Computed values

Q: What does ωB97M-V//PBE0-D3(BJ) give for the gas-phase reaction HfCp2(OtBu)2 → HfCp2(OH)(OtBu) + Me2C=CH2 (remark: not checked against measurements)?
A: The one-step activation enthalpy at 298 K is 253.4 kJ/mol, the single-step Gibbs free energy barrier at 298 K and 1 bar is 254 kJ/mol, the single-step Gibbs free energy barrier at 500 K and 1 bar is 253 kJ/mol and the single-step Gibbs free energy barrier at 700 K and 1 bar is 252 kJ/mol.

Task: estimate the optB88-vdW//r2SCAN+rVV10 result for the reaction Mo(CO)6 → Mo(CO)5* + CO* on clean Mo(110) (1.12 nm² cell) (remark: not checked against measurements).
Answer: reaction energy from the separated reactants to the adsorbed products, with the surface annealed -5.03 eV

Q: What does r2SCAN-D4//ωB97X-D3(BJ) give for gaseous Ru(allyl)2(cod) (name: bis(allyl)(1,5-cyclooctadiene)ruthenium) (remark: not checked against measurements; the ion is at best metastable)?
A: The adiabatic electron affinity (AEA) for forming the rearranged anion is 0.13 eV and the VDE (rearranged anion) is 1.61 eV.

Task: estimate the ωB97M-V//r2SCAN+rVV10 result for the reaction ZrH2* + F* + H2(g) → ZrH3* + HF(g) at a top Zr atom (originally bonded to already come out onto the surface, 6.4 Å from its site, and has 6 F) on fluorinated m-ZrO2(-111), F areal density 18.0 × 10¹⁴ cm⁻² (in a rebuilt form of the surface, 1.33 nm² cell) (remark: not checked against measurements; includes a rearrangement of the surface; the surface has many rebuilt forms, and lower ones may exist; the surface is metastable, as it has a lower form).
Answer: reaction energy of the ligand's uptake 1.72 eV

Task: estimate the r2SCAN with HSE06 band edges result for substitutional gadolinium in diamond-cubic germanium in Fd-3m, No. 227 (μ_Gd − μ_Gd(elemental) = 0 eV, μ_Ge − μ_Ge(elemental) = 0 eV) (remark: an unsure finite-size correction; the guest's 4f shell is frozen; not checked against measurements).
Answer: ΔEf(q = -1) with the Fermi energy at the VBM 1.67 eV, ΔEf(q = -2) with the Fermi energy at the VBM 2.80 eV and defect formation enthalpy with the Fermi energy at midgap 1.29 eV

Q: What does HSE06 on r2SCAN geometries give for an In atom (bonded to 6 O at 2.07 to 2.62 Å) in In-Ga-Zn oxide (amorphous, 2:2:1 metal atomic ratio) (defect-free, quenched sample 4) (remark: such values missed their lab check, which had only other elements; a learned potential made the glass)?
A: The QCC C_Q for In-115 is 215 MHz.

Q: What does DFT-r2SCAN give for a Zn atom (bonded to 4 O; 3.27 Å from the defect) at an O vacancy holding two H (charge +2; as one H on metal and a hydroxyl; the missing O was bonded to 1 In and 2 Ga; nearest metals Ga at 2.0 Å, In at 2.0 Å, Ga at 2.5 Å, Zn at 3.5 Å and Ga at 3.5 Å) in In-Ga-Zn oxide (amorphous, 2:3:1 metal atomic ratio) (remark: not checked against measurements; a learned potential made the glass; without the cell's charged background, about 0.2 eV higher per unit of positive charge; with the core hole its sign may differ)?
A: The Zn 1s binding energy shift without final-state effects, relative to the Zn average in the defect-free film is 0.22 eV and the defect-induced initial-state shift in the Zn 1s binding energy of the same atom is -0.06 eV.

Q: What does r2SCAN-D4//ωB97X-D3(BJ) give for the encounter complex of MoCl5 and HN(CH3)2 in the gas-phase protolysis yielding Mo(N(CH3)2)Cl4 and HCl (doublet) (remark: not checked against measurements)?
A: The relative enthalpy at 298 K (vs. separated reactants) is -114.0 kJ/mol.

Task: estimate the scalar-relativistic r2SCAN result for an isolated pair of neutral Ni and Tc atoms (lowest electronic state found, spin-unrestricted).
Answer: Nα − Nβ at R = 0.3 Å 3, Nα − Nβ at R = 0.35 Å 3, Nα − Nβ at R = 0.4 Å 3, Nα − Nβ at R = 0.45 Å 3, Nα − Nβ at R = 0.5 Å 3 and Nα − Nβ at R = 0.6 Å 3

Q: What does r2SCAN with HSE06 band edges give for arsenic incorporated on the oxygen sublattice (AsO) in trigonal lithium metaniobate (remark: the host's gap is unsure; this method missed its lab check)?
A: The E(3+/+) - E_VBM is 3.39 eV, the E_CBM - E(3+/+) is 1.64 eV, the E(+/-) - E_VBM is 3.81 eV and the E_CBM - E(+/-) is 1.22 eV.

Q: What does r2SCAN-D4//ωB97X-D3(BJ) give for the gas-phase dissociative ionization e⁻ + InMe2I → InMe2⁺ + I + 2 e⁻ (remark: not checked against measurements)?
A: The thermodynamic threshold energy at 0 K is 9.05 eV.

Task: estimate the B2GP-PLYP-D3(BJ)//ωB97X-D3(BJ) result for the reaction MgH(NH2)(g) → MgH(g) + NH2(g) (remark: not checked against measurements).
Answer: BDE(0 K) 3.58 eV

Q: What does binary-encounter-Bethe (BEB) theory on Hartree-Fock orbitals with an ωB97M-V threshold give for gaseous SiCl3(NEtMe) (name: trichloro(ethylmethylamino)silane) (remark: not checked against measurements)?
A: The total cross section for ionization by electron impact at 10 eV is 0.135 Å², the total cross section for ionization by electron impact at 12 eV is 0.425 Å², the total cross section for ionization by electron impact at 15 eV is 1.95 Å², the total cross section for ionization by electron impact at 20 eV is 6.70 Å², the total cross section for ionization by electron impact at 30 eV is 13.8 Å² and the total cross section for ionization by electron impact at 50 eV is 19.8 Å².

Q: What does transition-state theory on r2SCAN+rVV10 (no better than guessing on published processes) give for the initial uptake of dichlorobis(cyclopentadienyl)hafnium with no inhibitor on Cu2O(100) at a bridging OH coverage of 5.6 nm⁻² (a proxy for the native oxide on Cu) versus amorphous SiO2 at a surface OH coverage of 4.1 nm⁻² (precursor at 10 Pa) (remark: this method missed its lab check on sticking probabilities; first steps on ideal surfaces, not a film's selectivity; one patch of a glass that a learned potential made; the reference surface relaxed to a lower form; the slab has a lower form; this approach missed its lab check on selectivity; uptake on SiO2 may be too low)?
A: The log₁₀ of the uptake-rate ratio of oxidized Cu to SiO2 at 250 °C is 2.9 and the log₁₀ of the uptake-rate ratio of oxidized Cu to SiO2 at 350 °C is 3.2.

Task: estimate the r2SCAN+rVV10 result for Ti/1T-PtS2 monolayer with one upper-face S monovacancy (one Ti atom, no substrate) (remark: this method missed its lab check; the top is a crossing of two electronic states).
Answer: energy at the top of the pass-through barrier, relative to the atom far from the sheet -3.64 eV and transition-state energy for passing through the sheet, relative to bulk Ti 1.24 eV

Task: estimate the B2GP-PLYP-D3(BJ)//ωB97X-D3(BJ) result for gaseous BBrI2 (name: bromodiiodoborane).
Answer: vertical ionization energy 9.34 eV